First-principles data

Compound	Case	Theory	Remark	Result
NH3* + O* -> NH2* + OH* on Mo/Si-terminated tetragonal MoSi2 (110)	-	rev-vdW-DF2	-	d(N–H) at the transition state for the bond being cleaved 1.31 Å; r(H···O) of the newly forming bond in the transition structure 1.19 Å; magnitude of the TS imaginary frequency with the slab atoms held fixed 804 cm^-1; Bader charge on the adsorbate in the transition state (net) -1.50 e; change in forward activation energy on including zero-point energy -0.11 eV
NH3* dissociating to NH2* + H* on Ru(0001) at 3.1 Me-amd/nm²	1.59 nm² cell, Me-amd: N,N'-dimethylacetamidinate	rev-vdW-DF2	-	d(N–H) at the transition state for the bond being cleaved 1.40 Å; magnitude of the TS imaginary frequency with the slab atoms held fixed 1260 cm^-1; Bader charge on the adsorbate in the transition state (net) -0.23 e; change in forward activation energy on including zero-point energy -0.23 eV
cleavage of CH3CH(CH3)NH* into CH3CH(CH3)N* and H* on Al/Cu-terminated η2-CuAl(001) (setting with b shortest and a longest)	-	rev-vdW-DF2	-	d(N–H) at the transition state for the bond being cleaved 1.67 Å; magnitude of the TS imaginary frequency with the slab atoms held fixed 1085 cm^-1; Bader charge on the adsorbate in the transition state (net) -1.49 e; change in forward activation energy on including zero-point energy -0.24 eV
bond scission of adsorbed NHN that gives N2* and H* on rhodium (100)	-	rev-vdW-DF2	-	d(N–H) at the transition state for the bond being cleaved 1.43 Å; magnitude of the TS imaginary frequency with the slab atoms held fixed 1122 cm^-1; Bader charge on the adsorbate in the transition state (net) -0.61 e; change in forward activation energy on including zero-point energy -0.17 eV
loss of one H atom from adsorbed (CH3)3CNH2 to the Mo(110) surface, leaving (CH3)3CNH* and H*, at a fluorine precoverage of 10.7 atoms per nm²	1.12 nm² of surface per periodic cell	rev-vdW-DF2	the layer has a lower arrangement that the search missed; the layer rearranges into a higher form than its reference, and a lower one may exist	d(N–H) at the transition state for the bond being cleaved 1.45 Å; magnitude of the TS imaginary frequency with the slab atoms held fixed 1233 cm^-1; Bader charge on the adsorbate in the transition state (net) -0.13 e; change in forward activation energy on including zero-point energy -0.18 eV
reaction Hf(N(CH3)2)3(NH2)* → Hf(HN(CH3)2)(N(CH3)2)2(NH)* on Hf/N-terminated HfN(100)	-	rev-vdW-DF2	-	d(N–H) at the transition state for the bond being cleaved 1.35 Å; r(N···H) of the newly forming bond in the transition structure 1.32 Å; magnitude of the TS imaginary frequency with the slab atoms held fixed 1392 cm^-1; Bader charge on the adsorbate in the transition state (net) -0.72 e; change in forward activation energy on including zero-point energy -0.13 eV